First-principles data

## hexagonal LiCo6P4 (P-6m2), +3% biaxial strain in the (10-10) plane
PET-OMAD-S (machine-learned potential) results
energy relative to the unstrained structure: 21.22 meV per atom
mean in-plane stress σ_∥ (positive = tensile): 10.02 GPa

## tetragonal TiRh (P4/mmm), +1.2% biaxial strain in the (001) plane
GGA-PBE results
remark: doubtful
energy relative to the unstrained structure: 2.576 meV per atom

## PdNi3Ge2Si2 (Pm), -1.5% biaxial strain in the (001) plane
PET-OMat-S (machine-learned potential) results
energy relative to the unstrained structure: 3.882 meV per atom
mean in-plane stress σ_∥ (positive = tensile): -3.090 GPa

## trigonal ordered CdS0.5Se0.5 (P3m1), +1.5% biaxial strain in the (11-20) plane
Stillinger-Weber (force field) results
energy relative to the unstrained structure: 4.352 meV per atom
mean in-plane stress σ_∥ (positive = tensile): 1.759 GPa

## tetragonal LiCaMg2 (P4/mmm), +3.6% biaxial strain in the (001) plane
GGA-PBE results
remark: doubtful
energy relative to the unstrained structure: 8.793 meV per atom

## trigonal ordered Mg0.25Zn0.75S (P3m1), +0.75% biaxial strain in the (0001) plane
GGA-PBE results
energy relative to the unstrained structure: 0.915 meV per atom
mean in-plane stress σ_∥ (positive = tensile): 0.822 GPa

## trigonal ordered Hg0.5Zn0.5S0.75Te0.25 (P3m1), +6.75% shear strain between [1-100] and [0001]
Stillinger-Weber (force field) results
energy relative to the unstrained structure: 7.041 meV per atom
shear stress component: 1.355 GPa

## rhombohedral CsGeCl3, +1.5% biaxial strain in the (0001) plane
WC results
energy relative to the unstrained structure: 0.353 meV per atom
mean in-plane stress σ_∥ (positive = tensile): 0.356 GPa

## rhombohedral ordered In1.5Al0.5O3 (R3), +1.8% shear strain between [1-100] and [0001]
GGA-PBE results
energy relative to the unstrained structure: 0.791 meV per atom
shear stress component: 1.173 GPa

## rhombohedral BiSbSeTe2 (R3m), +2.4% uniaxial strain along [0001], other dimensions held
PET-MAD-S 1.6+D3(BJ) (machine-learned potential) results
energy relative to the unstrained structure: 1.433 meV per atom
uniaxial tensile stress (negative in compression): 0.547 GPa

## monoclinic Cu7Zn (P2/m), +1.6% biaxial strain in the (001) plane, other dimensions held
PW91 results
remark: doubtful: it includes the strain energy of another functional's geometry
energy relative to the unstrained structure: 7.447 meV per atom

## HfZrV2Si2Ge2 (Pmm2), -2.25% uniaxial strain along [001], other dimensions held
PET-OMAD-S (machine-learned potential) results
energy relative to the unstrained structure: 3.979 meV per atom
uniaxial tensile stress (negative in compression): -3.694 GPa